HF₂⁻ attack in water that cleaves the Ge–O bond of GeF₃-OSiH₃ (a molecular model of SiGe oxide), plus 3 explicit H2O, etchant conc. 1 M, proceeding associatively by ωB97M-V/SMD//B3LYP-D4 (remark: this method missed its lab check) → Gibbs energy of the product complex relative to the separated reactants (25 °C) -93.2 kJ/mol